{"compound": "gas-phase dissociative ionization e⁻ + AlMe2(dmae) → AlMe2 + dmae⁺ (rearranged) + 2 e⁻", "system": "dmae: 2-dimethylaminoethoxo", "method": "PBE0-D3(BJ)//ωB97X-D3(BJ)", "remark": "not checked against measurements", "thermodynamic threshold energy at 0 K [eV]": 10.58}
{"compound": "InSb", "space_group": "F-43m", "system": "slip by 1/2[1-10] on (111), shuffle set, ε_xx = ε_yy = +2% with x and y in the slip plane", "method": "LDA on r2SCAN geometries", "remark": "not checked against measurements", "unstable SFE with both in-plane and out-of-plane relaxation [mJ/m²]": 610}
{"compound": "alpha-quartz SiO2", "space_group": "P3221", "system": "C on Si's site next to interstitial Na, charge 0, C1 symmetry, local vibrational mode: the highest of 2, mainly a stretch of O-C", "method": "r2SCAN", "fraction of the mode's kinetic energy on one O atom 1.32 Å from the defect C atom": 0.45, "KE(defect C)/KE(mode)": 0.41, "polar angle θ of the displacement relative to c (defect C) [°]": 67}
{"compound": "otherwise H-covered Ge(001)-2×1, with its top layer of Si", "system": "band of the scissor of SiH2 bonded to two Ge (one mode per cell) at the reacting site before the step Cl* + H* → HCl(g) (with both atoms from the first of two neighbouring top atoms that aren't dimerised (SiH-Cl and SiH-H); each site atom also has an outer H), lateral cell size 2.6 nm²", "method": "r2SCAN+rVV10", "harm. freq. [cm⁻¹]": 904, "harmonic frequency with H replaced by D [cm⁻¹]": 653}